Within DFT-r2SCAN, MgNi2Al2 (space group P4/mbm) is found to have a hyperbolic bandwidth of 0.00 eV and a mean ε2 over 800–2500 nm (interband only, no Drude term) of 29. intermetallic La4InAl3 (space group R-3m) was studied in DFT-r2SCAN, where its ρλ product along the least favorable axis equals 36.9 ×10⁻¹⁶ Ω m².